DFT results

| Crystal | Symmetry | System | Functional | Remark | Result |
|---|---|---|---|---|---|
| hydroxylated HfO<sub>2</sub>(-111) of the monoclinic phase, with 2.3 terminal and 2.3 bridging OH groups per nm² | - | reaction O-H* + GeI4 → O-GeI3* + HI (first ligand exchange), cell area 1.31 nm² | RPBE//r2SCAN+rVV10 | not checked against measurements | pre-reaction adsorption energy (negative = energetically favorable) 0.44 eV; reaction energy from separated reactants to separated products 0.73 eV; ΔE<sub>rxn</sub> (separated reactants → separated products, best site found) 0.64 eV; energy of the adsorbed products relative to the separated reactants, prior to desorption 0.85 eV; gaseous product desorption energy -0.12 eV |
| amorphous In-Ga oxide (In:Ga = 1:5) | - | O atom (bonded to 3 Ga; to 1 In and 2 Ga without the defect; 2.57 Å from the defect) at interstitial H (charge -1; as a hydroxyl; nearest metals Ga at 2.3 Å, Ga at 2.5 Å, Ga at 2.6 Å, Ga at 2.7 Å and Ga at 2.7 Å) | HSE06 on r2SCAN geometries | such values missed their lab check; a learned potential made the glass; metals trap two of the electrons, and in HSE06 such forms are almost never as stable as charge +1; includes a lasting rearrangement of the glass | ¹⁷O QCC (C_Q) -4.54 MHz |
| 4H-SiC | - | substitutional vanadium impurity at the silicon site, most favourable atomic arrangement for each defect charge | DD-r2SCAN | not checked against measurements | relaxation volume in charge state 0 3.8 Å3; dE_f/dε for biaxial strain in the (001) plane, tension positive, q = 0 -126 meV/%; dE_f/dε for uniaxial stress ∥ [100] (ε > 0 in tension, q = 0, min. over orientations) -57 meV/%; strain derivative of the defect formation energy for uniaxial stress along [100] (tensile strain positive), charge state 0, maximum over defect orientations -37 meV/% |
| H<sub>2</sub>* dissociation to 2 H* on CHC/Rh(111) at a coverage of 4.0 CHC/nm² | - | supercell area of 1.01 nm² | rev-vdW-DF2 | this method missed its lab check on clean surfaces' barriers; the surface itself rearranges; the top lies below the separated reactants or products | reverse reaction barrier with respect to separately adsorbed products 0.78 eV; saddle-point energy with respect to the gaseous reactant -0.30 eV; transition-state energy relative to that on the clean surface, both referenced to the gas phase 0.15 eV |
| elementary step CoCl<sub>2</sub>(ads) + H(ads) → CoCl(ads) + HCl(ads) on CoSi(100) (Co/Si termination) precovered with 15.4 H atoms/nm² | - | supercell area of 1.17 nm² | harmonic transition-state theory on RPBE//rev-vdW-DF2 | no saddle, and the path may rise further | lg(k<sub>f</sub>/s⁻¹) at 200 °C, site-normalised, unit coverages 2.4; lg(k<sub>f</sub>/s⁻¹) at 300 °C, site-normalised, unit coverages 4.4; lg(k<sub>f</sub>/s⁻¹) at 400 °C, site-normalised, unit coverages 5.8 |
| SrF2(111) | - | reaction Sr* + F* + CH3COOH(g) → Sr(CH3COO)* + HF(g) at a top Sr atom (originally bonded to 7 F), 1.29 nm² cell | RPBE//r2SCAN+rVV10 | not checked against measurements | reaction energy ΔE for taking up the ligand 0.50 eV |
| α-Al2O3 | R-3c | Mg on Al's site next to Y on Al's site, charge +2, spin 3/2, about C1 symmetry | DD-PBE0 on HSE06 geometries | - | total net spin on aluminum atoms -0.06 electrons; total net spin on magnesium atoms 0.00 electrons; total net spin on oxygen atoms 3.05 electrons; total net spin on yttrium atoms 0.01 electrons |
| amorphous In-Ga-Zn-O (In:Ga:Zn = 1:3:2) | - | Ga atom (bonded to 4 O; to 5 O without the defect; 2.43 Å from the defect) at an O vacancy (charge +2; the missing O was bonded to 1 In, 2 Ga and 1 Zn; nearest metals In at 2.0 Å, Ga at 2.3 Å, Zn at 2.4 Å, Ga at 2.4 Å and In at 2.7 Å) | r2SCAN meta-GGA | such values missed their lab check; a learned potential made the glass; includes a lasting rearrangement of the glass | ⁷¹Ga QCC (C_Q) 19.3 MHz; quadrupolar asymmetry parameter η<sub>Q</sub> 0.32 |
| amorphous Ga-Zn-O with Ga:Zn = 1:5 | - | Zn atom (bonded to 5 O; 3.86 Å from the defect) at interstitial H (charge -1; as a hydroxyl; nearest metals Zn at 2.4 Å, Zn at 2.5 Å, Zn at 2.5 Å, Zn at 2.8 Å and Zn at 3.1 Å) | r2SCAN meta-GGA | such values missed their lab check; a learned potential made the glass; it may ionize in a larger cell; metals trap two of the electrons, and in HSE06 such forms are almost never as stable as charge +1 | C_Q (e²qQ/h) of ⁶⁷Zn -25.0 MHz; quadrupolar asymmetry parameter η<sub>Q</sub> 0.62 |
| lone Bi adatom at a square-microfaceted A step on Zn(0001) | - | - | transition-state theory on RPBE with r2SCAN+rVV10's prefactor | the same calculation in r2SCAN+rVV10 missed its lab check on barriers | Γ<sub>edge</sub> per path for hops along the step foot at 25 °C 70000 s⁻¹; Γ<sub>edge</sub> per path for hops along the step foot at 100 °C 2.2e+06 s⁻¹; Γ<sub>edge</sub> per path for hops along the step foot at 250 °C 1.1e+08 s⁻¹; Γ<sub>edge</sub> per path for hops along the step foot at 400 °C 9.7e+08 s⁻¹ |
| amorphous In-Ga-O with In:Ga = 3:1 | - | In atom (bonded to 5 O; 2.03 Å from the defect) at an O vacancy (charge +2; the missing O was bonded to 3 In and 1 Ga; nearest metals In at 2.0 Å, In at 2.0 Å, Ga at 2.2 Å, In at 2.6 Å and Ga at 3.7 Å) | r2SCAN meta-GGA | such values missed their lab check, which had only other elements; a learned potential made the glass | C_Q(¹¹⁵In) -170 MHz; quadrupolar asymmetry parameter η<sub>Q</sub> 0.15 |
| h-BN | - | carbon-carbon pair (C<sub>B</sub>–C<sub>N</sub>), at the measured lattice, charge 0, atom: C with 1 C at 1.37 Å and 2 N at 1.41 Å, part of the defect | HSE06 ΔSCF on r2SCAN geometries | such values missed their lab check | ΔE<sub>B</sub>(C 1s) relative to C_N (q = -1) 7.35 eV |
| amorphous In-Ga-O with In:Ga = 1:1 | - | O atom (bonded to 2 In and 1 Ga at 1.81 to 2.17 Å), sample 8, generated by quenching, no defect introduced | r2SCAN meta-GGA | such values missed their lab check; a learned potential made the glass; the sign means little, as η is near 1 | ¹⁷O QCC (C_Q) 2.62 MHz; quadrupolar asymmetry parameter η<sub>Q</sub> 0.93 |
| hydroxylated (001) face of anatase-phase TiO<sub>2</sub> bearing 4.7 terminal OH groups per square nanometer | - | N atom (in C7H18NSi, which has no bond to the surface; bonded to H, 2 C and Si; donating an H bond to O) of reacted trimethyl(pyrrolidino)silane (turned into C7H18NSi (with H from the slab, with no bond to the surface)), coverage = 0.78/nm2 | r2SCAN on r2SCAN+rVV10 geometries | the real surface's full reconstruction is left out; other products may be lower | Bader atomic charge q(N) in the electronic ground state -1.41 e; Q<sub>Bader</sub> of N (final state, incl. core-hole charge) -1.31 e; core-hole-induced increase in the adsorbate's Bader electron count (overestimates CT) 0.11 |
| cubic In<sub>2</sub>O<sub>3</sub> | - | substitutional cadmium impurity at the indium site (Cd<sub>In</sub>), charge 0, spin 1/2, on the In site with 6 O at a mean 2.19 Å, about C2 symmetry, nucleus: In with 6 O at 2.13 to 2.24 Å, 2.24 Å from the atom with the most spin, mean of 2 alike | DD-PBE0 on HSE06 geometries | the isotropic part lacks core polarization | indium-115 isotropic HFC constant -70.6 MHz; anisotropic ¹¹⁵In hyperfine interaction constant b (A∥ = a + 2b) 0.37 MHz |
| Ni monomer on Fe(100) | - | - | transition-state theory on RPBE | the same calculation in r2SCAN+rVV10 missed its lab check on barriers | surface-diffusion hop rate per path, lowest-barrier direction, 25 °C 0.0010 s⁻¹; surface-diffusion hop rate per path, lowest-barrier direction, 100 °C 1.3 s⁻¹; surface-diffusion hop rate per path, lowest-barrier direction, 250 °C 4700 s⁻¹; surface-diffusion hop rate per path, lowest-barrier direction, 400 °C 430000 s⁻¹ |
| bond scission of adsorbed CH<sub>2</sub>C(O)CHC(O)O that gives CH<sub>2</sub>C(O)CHCO* and O* on platinum (111) | - | - | rev-vdW-DF2 | this method missed its lab check | energy barrier for the surface reaction from the adsorbed initial state 1.23 eV |
| Ge-H bond cleavage of cluster GeH<sub>2</sub>(SiH<sub>3</sub>)-H (SiGe model) by OH⁻(aq) with N(CH<sub>3</sub>)<sub>4</sub>⁺(aq) | - | reactants plus 3 explicit H2O, preformed etchant complex conc. 1 M, associative mechanism, alt. to lowest path found | ωB97M-V/SMD//B3LYP-D4 | this method missed its lab check; ωB97M-V's barriers for Ge and SiGe are far above those from measured etch rates | Gibbs free energy of activation ΔG‡ at 25 °C for the greatest climb from the reactants or any previously reached minimum 120.8 kJ/mol |
| initially clean TiO<sub>2</sub>-terminated tetragonal SrTiO<sub>3</sub>(001) slab with 2.5 HCl per square nanometre adsorbed | - | 1.21 nm² supercell | r2SCAN+rVV10 | - | Q<sub>Bader</sub> (mean) of added H bound to 1 O 0.59 e; mean H-O bond distance for added H coordinated to 1 O 0.971 angstrom |
| Ti<sub>2</sub>N | P4<sub>2</sub>/mnm | vacancy-mediated migration of iron, on the Ti sublattice, in a pair with one Ti vacancy | optB86b-vdW on r2SCAN geometries | - | μ(Fe) at the transition state 1.22 μ_B |
| Mo<sub>2</sub>C | Pbcn | substitutional silicon impurity at the molybdenum site (Si<sub>Mo</sub>) | optB86b-vdW on r2SCAN geometries | not checked against measurements | solution energy of Si relative to bulk Si and bulk Mo 1.90 eV |
| α-cristobalite SiO<sub>2</sub>(101) surface with 4.9 single silanol groups per nm² | - | gain peak (mostly the C-H stretch of CH3 bonded to N) in the infrared difference spectrum (after less before, reacting groups only, field normal to the surface, 20 cm-1 line width) of the step Hf-O-H* + Zr(NMe2)4 → Hf-O-Zr(NMe2)3* + HNMe2 (earlier: HfCl4 binds at O-H and loses Cl as HCl, then H2O replaces the grafted group's Cl with OH, releasing HCl (three times)), 1.6 nm² surface cell | r2SCAN+rVV10 | such values missed their lab check in r2SCAN+rVV10; the product may have lower forms | harmonic vibrational frequency 3013 cm^-1 |
| amorphous In-Zn oxide (In:Zn = 1:5) | - | Zn atom (bonded to 4 O; 3.77 Å from the defect) at an O vacancy with one H 2.6 Å away (charge +1; as H on metal; the missing O was bonded to 1 In and 3 Zn; the metals nearest to the vacant site are Zn at 2.4 Å, Zn at 2.6 Å, Zn at 2.7 Å, In at 2.9 Å and Zn at 3.1 Å) | r2SCAN meta-GGA | not checked against measurements; a learned potential made the glass; includes a lasting rearrangement of the glass; without the cell's charged background, about 0.2 eV higher per unit of positive charge; with the core hole its sign may differ | initial-state ΔBE(Zn 1s) vs. the Zn mean in the defect-free film 0.40 eV; initial-state ΔBE(Zn 1s) vs. the same atom without the defect 0.26 eV |
| bare wurtzite ZnO(10-10) | - | surface Zn atom (bonded to 3 O, and to F of the adsorbate; 0.1 Å above the adsorbate-free surface's top heavy atom; one of 2 alike) beside the adsorbed product of the step WF6 → WF5* + F*, coverage 0.75 per nm² | r2SCAN ΔSCF on r2SCAN+rVV10 geometries | its lab check passed, but had no case like this; the product may have lower forms | Zn 2p3/2 binding energy shift relative to the substrate peak 0.77 eV; initial-state contribution to the Zn 2p3/2 core-level shift relative to the substrate peak 0.40 eV; core-hole screening contribution to the Zn 2p3/2 BE shift relative to the substrate signal 0.37 eV |